DFT results

Crystal	Symmetry	Theory	Remark	Result
BiRhBa2N	P4/mmm	r2SCAN+rVV10	-	states at the Fermi level 0.39 per eV per atom
gold(I) sulfide	Pn-3m	GW (G₀W₀@r2SCAN)	-	calculated least direct gap 3.32 eV; quasiparticle weight at valence top 0.77; quasiparticle weight at conduction bottom 0.82; calculated band gap with spin-orbit coupling 2.88 eV; calculated least direct gap with spin-orbit coupling 2.88 eV
AuRh5Ti6	Immm	r2SCAN	-	resistivity times mean free path along worst axis 13.5 ×10⁻¹⁶ Ω m²
OsTiLi4O6	C2	r2SCAN	-	mean Bader basin volume (Li) 2.9 Å³; mean Bader basin volume (Ti) 6.9 Å³; mean Bader basin volume (Os) 11.4 Å³; mean Bader basin volume (O) 12.8 Å³
Pa2MgBa3O9	P-3m1	r2SCAN	-	energy above hull 11 meV/atom; cohesive energy 6.56 eV/atom; density 7.20 g/cm³; formation energy with spin-orbit coupling -3.500 eV/atom
SnV3Br8	R-3m	r2SCAN+U+rVV10	-	nearest neighbours (V–Br) 2.67 Å; nearest neighbours (Sn–Br) 2.91 Å
LaAg4Si2	Cmmm	r2SCAN	metallic, and in good metals electrons carry most of the heat	bulk over shear modulus 2.32; longitudinal sound speed 4.43 km/s; transverse sound speed 2.32 km/s; mean sound speed 2.59 km/s; Debye temperature 288 K; minimum lattice thermal conductivity 0.71 W/(m K)
Hf3TiZn2	P4mm	r2SCAN	-	interband ε2 (0.5 eV) 25; interband ε2 (0.75 eV) 20; interband ε2 (1 eV) 25; interband ε2 (1.25 eV) 24; interband ε2 (1.5 eV) 21; interband ε2 (2 eV) 22
Ga2Pd5MgCa2	P4/mbm	r2SCAN	-	electrons per atom (filled shells, Pd 4d) 9.5; band centre from the Fermi level (filled shells, Pd 4d) -3.25 eV; electrons per atom (filled shells, Ga 4s) 1.3; band centre from the Fermi level (filled shells, Ga 4s) -6.97 eV; electrons per atom (filled shells, Ga 4p) 2.4; band centre from the Fermi level (filled shells, Ga 4p) -3.27 eV
Al3PtNi2	P4/mmm	r2SCAN	-	wavelength (dip in reflectance) 610 nm; reflectance (dip in reflectance) 36 %
Rb4IO5	I4	r2SCAN shifted to the HSE06 gap	-	refractive index at long wavelengths 1.77; electronic permittivity 3.13; refractive index at 589 nm 1.73; birefringence at long wavelengths 0.154; birefringence at 589 nm 0.104; onset of direct absorption at 1 per μm 1.88 eV
WBi14O24	I4/m	r2SCAN	-	spin polarisation at Fermi level 82 %